(010)-oriented silver pyrosulfate surface (C2/c) | r2SCAN+rVV10 | surface energy: 0.33 J m⁻²
KS6 (P1) | r2SCAN+rVV10 | particle elongation (Gibbs–Wulff construction): 1.12
LaMoO3 (Pnma), ion: Cu, by: interstitial, directions: 1 | r2SCAN+U (on a learned potential's structures, which DFT didn't relax again where its forces were small, with any size correction from that potential's own relaxations) | interstitial Cu migration barrier along the lowest-energy path: 0.33 eV
C12GeSi11 (P31m) | the study of doping limits (r2SCAN, against HSE06's band edges) | VBM-referenced Fermi energy at the hole-doping limit: -0.53 eV | upper limit of the Fermi level under n-type doping, measured down from the CBM: -0.88 eV
O4Se3 (R-3) | r2SCAN | V/N: 19.2 A^3/atom
Pt3Sn (I4/mmm) | r2SCAN | bulk modulus K: 219 GPa
Al3La3O12Y2 (Ia-3d) | HSE06 | calculated Eg^dir: 5.04 eV | ρ: 5.29 g cm⁻³ | formation energy ΔEcp relative to the most competing phases: 32 meV atom⁻¹
CsTe4 (P21/c) | r2SCAN+rVV10 | ρ: 5.22 g cm⁻³ | formation energy ΔEcp relative to the most competing phases: 44 meV atom⁻¹ | E_coh: 2.59 eV atom⁻¹